| Formula | Symmetry | Method | Result |
|---|---|---|---|
| HfFeCo2 | R-3m | DFT (r2SCAN) | ρλ figure of merit along the worst transport axis 18.2 ×10⁻¹⁶ Ω m²; spin polarization P of the electric current 36 % |
| Nb2W3Mo6 | C2/m | DFT (r2SCAN) | CIE L* 81; a* coordinate in CIELAB color space 1; b* coordinate in CIELAB colour space 1; colour coordinate C* (CIELAB) 2 |
| Ba4GaSb | Pnma | DFT (r2SCAN) | Sb 5s orbital occupancy per atom 1.8; Sb 5s-band center vs. EF (occupied states) -8.96 eV; Sb 5p orbital occupancy per atom 4.9; Sb 5p-band center vs. EF (occupied states) -2.23 eV |
| SrCa2Pd7Pt2 | R-3m | DFT (r2SCAN) | real part of the relative permittivity at 633 nm -7.1; ε2 at 633 nm 21 |
| Sr2NiGa | R3m | r2SCAN+rVV10 | interband ε2 at 0.5 eV 59; interband ε2 at 0.75 eV 22; interband ε2 at 1 eV 19; interband ε2 at 1.25 eV 20; interband ε2 at 1.5 eV 13; interband ε2 at 2 eV 7.8 |
| CPO2NF2 | I-4 | r2SCAN+rVV10 | first-neighbor distance r(C–O) 1.15 Å; first-neighbor distance r(C–N) 1.22 Å; first-neighbor distance r(P–O) 1.45 Å; first-neighbor distance r(P–F) 1.53 Å |
| CsGd2Ag3Te5 | Cmcm | r2SCAN+rVV10 | ΔE to next VB (same spin) 0.00 eV |
| LaCu2Sb2O4Se2 | I4/mmm | r2SCAN+rVV10 | partial DOS of La 5d states at EF per eV and La atom 0.016; partial DOS of La 4f states at EF per eV and La atom 0.003; partial DOS of Cu 3d states at EF per eV and Cu atom 0.36; partial DOS of Sb 5s states at EF per eV and Sb atom 0.033; partial DOS of Sb 5p states at EF per eV and Sb atom 0.070; partial DOS of O 2p states at EF per eV and O atom 0.015 |
| NbCrB | Pnma | DFT (r2SCAN) | first-neighbor distance r(Cr–B) 2.20 Å; first-neighbor distance r(Nb–B) 2.40 Å |
| Sc2B3C | Pmm2 | DFT (r2SCAN) | interband ε2 at 3 eV 12; interband ε2 at 5 eV 7.3 |
| TaPd6Au5 | Cmmm | DFT (r2SCAN) | σ_abs/V for a small spherical nanoparticle in water at λ = 400–700 nm 12 μm²/μm³; σ_abs/V for a small spherical nanoparticle in water at λ = 700–1350 nm 3.9 μm²/μm³ |
| Ba2Au3Sn4Bi | P-4m2 | DFT (r2SCAN) | reflectivity for light of wavelength 450 nm 56 %; reflectivity for light of wavelength 550 nm 57 %; reflectivity for light of wavelength 633 nm 59 %; reflectivity for light of wavelength 650 nm 59 % |
| HfZrCu | P4/mmm | DFT (r2SCAN) | formation energy from the elements -0.14 eV atom⁻¹ |
| Cr6C3N | C2/m | DFT (r2SCAN) | net magnetization 0.00 μB/atom |
| Tl2OsBr4F2 | C2/m | r2SCAN+rVV10 | Br 4p orbital occupancy per atom 5.2; centroid of the occupied Br 4p PDOS (E_VBM = 0) -2.82 eV; F 2p orbital occupancy per atom 5.5; centroid of the occupied F 2p PDOS (E_VBM = 0) -5.14 eV |
| Co2SnGe | P21/c | DFT (r2SCAN) | volume 14.6 Å³ per atom |